Calculated properties

Calculations on one impact of a neutral 25 eV F atom on Br-terminated Si(100)-(2×1) (one Br per dimer atom) (0° incidence, line of flight 0.93 Å from Br located 2.1 Å above the top and 0.70 Å from Si located at the top, surface temperature 0 K) with r2SCAN meta-GGA (remark: not checked against measurements; a longer run might end differently; one trajectory, not a mean) yield a permanent energy change from the F impact (relaxed slab with the F and any ejected species at rest, vs. untouched slab and free projectile) of -3.22 eV.